Simulation summary

formula	symmetry	theory	calculated band gap E_g [eV]
K35F39	P-1	r2SCAN+rVV10	1.77